## tetragonal Sc2HfCu in #123
hybrid DFT (HSE06) results
lowest optical phonon frequency at Γ (imaginary shown as negative): 60.01 cm^-1